Simulation summary

Ba3CaTb8Pd4O20 in No. 30; r2SCAN; volume: 13.9 Å³/atom
RbBO2 in No. 167; G₀W₀@r2SCAN; least direct gap by G0W0 from r2SCAN: 7.31 eV; excess of the least direct gap over the band gap by G0W0 from r2SCAN: 0.00 eV
La in P6/mmm; PBE; net moment: 0.00 μB/atom
ballistically displaced Al in GaAs subjected to +1% strain; PBEsol Born-Oppenheimer dynamics; displacement threshold: 7.46 eV
Na-doped SnS (10^16.3 cm⁻³) grown at 300 °C with an anion share of 1; VASP (PBEsol with hybrid band edges) (remark: in holes, at the solubility limit); log10 of the doping limit per cm³: 19.70
LuFe2Si2 (lutetium iron silicide) in No. 139; r2SCAN; largest atomic moment: 2.55 μB; magnetisation: 0.77 T; size of the spin polarisation at Fermi level: 4 %; lead of parallel spins over the best other order: 44 meV per magnetic atom
Y2CAt2 in No. 166; r2SCAN+rVV10; barrier to sliding: 1.04 meV/Å²
EuRh2As2 (europium rhodium arsenide) in No. 139; r2SCAN; density: 8.83 g/cm³; energy above competing phases: -15 meV/atom; cohesive energy: 4.68 eV/atom; states at Fermi level: 0.55 per eV per atom
ZnS2 (zinc sulfide) in No. 205; r2SCAN; density: 4.09 g/cm³; energy above competing phases: 145 meV/atom; cohesive energy: 2.97 eV/atom
oxygen-bridged silicon dimer terminated by HO– (left) and –H (right); Quantum ESPRESSO (PBE, equivalent core); O 1s shift: 0.36 eV; Si 2p shift of the left atom: 1.85 eV; Si 2p shift of the right atom: 1.23 eV
Rb3Cu4Se4 in C2/m, (001) surface; PBE; surface energy: 0.20 J/m2
LaPdAs (lanthanum palladium arsenide) in No. 194; PBEsol; energy of formation: -1.26 eV/atom
WS2: monolayer WS2 with 3 S removed, structure dc4d03; our DFT code (PBEsol); energy from the start: 0.22 eV
Mg9Rh6Pt4Al2 intermetallic in No. 139, (001) slab; RPBE; adsorption energy of H by RPBE: -0.13 eV; adsorption energy of CO by RPBE: -0.26 eV; adsorption energy of H less that of CO by RPBE: 0.13 eV
CaBeF4 (calcium beryllium fluoride) in No. 141; r2SCAN, with faces that a learned potential relaxed and DFT didn't; formation energy of a 5 nm particle, from slabs that a learned potential relaxed and DFT didn't: -3.841 eV per atom
ScMg2 intermetallic in No. 194; r2SCAN; net moment: 0.17 μB/atom